Simulation summary

## F-substituted Zn₂SnO₄ (P₄₁₂₂) (1.56% O-site substitution, [F] = 7.7×10²⁰ cm⁻³), q = 0 dopants repeated periodically, site bonded to 3 Zn and 1 Sn, r2SCAN lattice constants of the undoped host, site point group 1, spin-orbit omitted
TASK on r2SCAN geometries results
remark: not checked against measurements; another form is close in energy, and other methods may prefer it
electron–dopant scattering potential (rms matrix element × cell volume) for states 0.63 Å⁻¹ apart and 1.11 eV from the band edge: 56 eV Å³